Computed values

According to LAK, cubic perovskite lead metastannate has an electron effective mass of 0.28 m₀.
At the GGA-PBEsol level, Zn5SSe4 in R3m (+0.5% biaxial strain in the (0001) plane) shows an electron effective mass of 0.11 m₀.
According to rev-vdW-DF2, BaSnO2 in P4mm, #99 (same cell size and shape as PbSnO2) has an electron effective mass of 0.36 m₀.
According to DFT-LDA, SrGaAlTe4 in I222, #23 has an electron effective mass of 0.20 m₀.
According to GGA-PBEsol, LiAgP2S6 in C2, #5 (ε_biax = -1.5% in the (010) plane, all other strains zero) has an electron effective mass of 1.45 m₀.
According to r2SCAN meta-GGA, Y3In2Al2GaN8 in Cm, #8 (-1.2% uniaxial strain parallel to [100]) has an electron effective mass of 0.56 m₀.
At the GGA-PBE level, ilmenite magnesium metatitanate (-1% uniaxial strain parallel to [11-20]) (remark: doubtful: the k-points may have missed a band edge, or a crossing of bands) shows an electron effective mass of 3.44 m₀.
According to PBE+D3(BJ), InGa3Se4 in P3m1, #156 ((0001)-plane biaxial strain: -2%) has an electron effective mass of 0.11 m₀.
According to PBE+U, defect chalcopyrite zinc gallium selenide has an electron effective mass of 0.15 m₀.
At the GLLB-SC level, T2-MgAl2C2 in P-3m1 shows an electron effective mass of 0.39 m₀.
At the PBE+D3(BJ) level, HfSSe in P3m1 (+3% biaxial strain in the (0001) plane, other dimensions held) shows an electron effective mass of 0.60 m₀.
According to GGA-PBE, LaYBr3Cl3 in P-6 (remark: doubtful) has an electron effective mass of 3.56 m₀.
At the DFT-LDA level, carbon dioxide (CO2) in P6222, #180 shows an electron effective mass of 1.15 m₀.
At the GGA-PBEsol level, CsCNS in Pnma, #62 shows an electron effective mass of 0.88 m₀.
At the SCAN level, HgZnS2 in Cm (-3% uniaxial strain along [010]) shows an electron effective mass of 0.10 m₀.
At the GGA-PBEsol level, LiPSe2 in Cc (+2.4% biaxial strain in the (100) plane) shows an electron effective mass of 0.36 m₀.
At the DFT-LDA level, a 2D slab of SnGeBi4Te8 shows an electron effective mass of 0.10 m₀.
At the GGA-PBEsol level, SnWO5 in Pm (-0.5% biaxial strain in the (001) plane) (remark: doubtful) shows an electron effective mass of 0.48 m₀.
At the r2SCAN meta-GGA level, ScAl3N4 in P3m1, #156 (same cell size and shape as GaAl3N4) shows an electron effective mass of 0.93 m₀.
At the GLLB-SC level, a 2D slab of MgP2SnS6 (under an in-plane biaxial strain of +0.8%) shows an electron effective mass of 0.67 m₀.
At the GLLB-SC level, aluminum arsenide (AlAs) ((001)-plane biaxial strain: +1%) (remark: doubtful: the result may have an error that comes from the set-up or the analysis) shows an electron effective mass of 0.35 m₀. When unstrained AlAs (zincblende, F-43m) is measured, the electron mass is 0.35 m_e (X minimum).
At the PW91 level, CdZn3S4 in P3m1 (+1% biaxial strain in the (0001) plane) shows an electron effective mass of 0.16 m₀.
At the GGA-PBE level, 2H-silicon carbide ((0001)-plane biaxial strain: -1.5%) shows an electron effective mass of 0.36 m₀. As measured, unstrained SiC (α, wurtzite, P63mc) has an electron mass of 0.6 m_e.
According to GGA-PBEsol, Sc3YGaN5 in Cm, #8 has an electron effective mass of 0.27 m₀.